{"formula": "γ-trisilicon tetranitride", "case": "-0.75% (001) biaxial strain", "xc": "non-SCC DFTB (tight binding)", "total energy per atom referenced to zero strain [meV/atom]": -3.001, "mean in-plane normal stress in the tension-positive convention [GPa]": 3.812}
{"formula": "Ti5ZrN6", "sg": "C2/m", "case": "+2.4% strain applied along the [010] axis", "xc": "GFN1-xTB (tight binding)", "total energy per atom referenced to zero strain [meV/atom]": 5.523, "uniaxial stress (tension positive) [GPa]": 6.475}
{"formula": "In2TeS", "sg": "Ima2", "case": "+2.4% (001) biaxial strain", "xc": "PBEsol", "total energy per atom referenced to zero strain [meV/atom]": 4.916, "mean in-plane normal stress in the tension-positive convention [GPa]": 1.154}
{"formula": "tetragonal SrZrO3", "sg": "I4/mcm", "case": "+1.2% biaxial strain in the (001) plane", "xc": "CHGNet 0.3.0+D3(BJ) (machine-learned potential)", "total energy per atom referenced to zero strain [meV/atom]": 2.949, "mean in-plane normal stress in the tension-positive convention [GPa]": 2.753}
{"formula": "NiTiSi", "sg": "F-43m", "case": "+1.6% strain applied along the [111] axis", "xc": "PBE", "total energy per atom referenced to zero strain [meV/atom]": 2.708, "uniaxial stress (tension positive) [GPa]": 3.908}
{"formula": "Zn6MgO7", "sg": "Imm2", "case": "+3% equibiaxial strain in (001), other strain components zero", "xc": "rigid-ion Morse (force field)", "total energy per atom referenced to zero strain [meV/atom]": 18.32, "mean in-plane normal stress in the tension-positive convention [GPa]": 7.758}
{"formula": "SnHfO4", "sg": "Cmmm", "case": "-2.25% equibiaxial strain in (001), other strain components zero", "xc": "PBEsol", "total energy per atom referenced to zero strain [meV/atom]": 19.17, "mean in-plane normal stress in the tension-positive convention [GPa]": -11.21}
{"formula": "Al2GaScN4", "sg": "P-42m", "case": "+1.6% (001) biaxial strain", "xc": "PBE", "total energy per atom referenced to zero strain [meV/atom]": 3.471, "mean in-plane normal stress in the tension-positive convention [GPa]": 2.938}
{"formula": "Bi2S3 (bismuth trisulfide)", "sg": "R-3m", "case": "+1.5% (0001) biaxial strain", "xc": "rev-vdW-DF2", "total energy per atom referenced to zero strain [meV/atom]": 3.281, "mean in-plane normal stress in the tension-positive convention [GPa]": 1.371}
{"formula": "Ga4Tl4S3Se5", "sg": "P3m1", "case": "-2% (0001) biaxial strain", "xc": "LDA", "total energy per atom referenced to zero strain [meV/atom]": 5.254, "mean in-plane normal stress in the tension-positive convention [GPa]": -1.795}
{"formula": "InGa3AlN5", "sg": "Cm", "case": "+1% uniaxial strain along [100]", "xc": "GFN1-xTB (tight binding)", "total energy per atom referenced to zero strain [meV/atom]": 0.607, "uniaxial stress (tension positive) [GPa]": 1.430}
{"formula": "corundum-type gallia", "case": "+1.2% strain applied along the [11-20] axis", "xc": "GFN1-xTB (tight binding)", "total energy per atom referenced to zero strain [meV/atom]": 0.595, "uniaxial stress (tension positive) [GPa]": 1.576}
{"formula": "ScFeLa2O6", "sg": "R-3", "case": "+3% strain applied along the [0001] axis", "xc": "PET-OMat-S (machine-learned potential)", "total energy per atom referenced to zero strain [meV/atom]": 6.870, "uniaxial stress (tension positive) [GPa]": 5.480}
{"formula": "NbTaO5", "sg": "P21/m", "case": "sheared by +3.38% between the [100] and [010] axes", "xc": "PET-OMat-S (machine-learned potential)", "total energy per atom referenced to zero strain [meV/atom]": 2.708, "σ_shear [GPa]": 1.773}
{"formula": "ScTaO4 (scandium orthotantalate)", "sg": "P-1", "case": "+0.5% strain applied along the [100] axis", "xc": "SevenNet-l3i5 (machine-learned potential)", "total energy per atom referenced to zero strain [meV/atom]": 0.184, "uniaxial stress (tension positive) [GPa]": 1.057}
{"formula": "WTe2 (tungsten telluride)", "case": "atomically thin sheet, in-plane strain: -0.8%, biaxial", "xc": "SevenNet-0 (machine-learned potential)", "total energy per atom referenced to zero strain [meV/atom]": 1.035, "average in-plane stress (tensile positive) [N/m]": -0.571}
{"formula": "TiSnBa2O6", "sg": "P4/mmm", "case": "+1% equibiaxial strain in (110), other strain components zero", "xc": "PBEsol", "total energy per atom referenced to zero strain [meV/atom]": 2.867, "mean in-plane normal stress in the tension-positive convention [GPa]": 3.795}
{"formula": "SnGeSiS6", "sg": "Cc", "case": "-1% (001) biaxial strain", "xc": "PBE", "total energy per atom referenced to zero strain [meV/atom]": 0.671, "mean in-plane normal stress in the tension-positive convention [GPa]": -0.323}
{"formula": "CoNiNa2As2", "sg": "P-4m2", "case": "-1.5% (110) biaxial strain", "xc": "PET-OMat-S (machine-learned potential)", "total energy per atom referenced to zero strain [meV/atom]": 1.852, "mean in-plane normal stress in the tension-positive convention [GPa]": -1.105}
{"formula": "Cd3ZnSe4", "sg": "P3m1", "case": "+3% uniaxial strain along [11-20]", "xc": "PET-MAD-S 1.6 (machine-learned potential)", "total energy per atom referenced to zero strain [meV/atom]": 3.508, "uniaxial stress (tension positive) [GPa]": 1.369}
{"formula": "SnSiO4", "sg": "C2/m", "case": "+1% biaxial strain in the (100) plane", "xc": "PBEsol", "total energy per atom referenced to zero strain [meV/atom]": 0.735, "mean in-plane normal stress in the tension-positive convention [GPa]": 0.593}
{"formula": "In5Sb4As", "sg": "R3m", "case": "+3% strain applied along the [0001] axis", "xc": "PET-OMat-S (machine-learned potential)", "total energy per atom referenced to zero strain [meV/atom]": 6.327, "uniaxial stress (tension positive) [GPa]": 1.939}
{"formula": "ZrSiC2", "sg": "P3m1", "case": "+2% (0001) biaxial strain", "xc": "PBE", "total energy per atom referenced to zero strain [meV/atom]": 9.461, "mean in-plane normal stress in the tension-positive convention [GPa]": 5.557}
{"formula": "PdPt2IrSi4", "sg": "Pm", "case": "uniaxial [001] strain of +3%, laterally clamped", "xc": "MACE-MPA-0 (machine-learned potential)", "total energy per atom referenced to zero strain [meV/atom]": 11.60, "uniaxial stress (tension positive) [GPa]": 7.960}